- orthorhombic Ca$_{2}$Pd$_{5}$PtAl$_{4}$ (space group Cmmm, no. 65): DFT (r2SCAN) bulk modulus 120 GPa